First-principles data

compound	space group	theory	arithmetic mean of the Voigt and Reuss shear moduli [GPa]	E_Hill [GPa]	elastic stiffness coefficient c11 [GPa]	elastic stiffness coefficient c12 [GPa]	elastic stiffness coefficient c13 [GPa]	elastic stiffness coefficient c33 [GPa]
BaSrIn4As4	P-3m1	PET-OMat-S (machine-learned potential)	27.16	66.65	74.96	22.30	23.65	76.90
CoCu	R-3m	MACE-MPA-0 (machine-learned potential)	76.98	201.4	331.0	149.3	84.36	292.1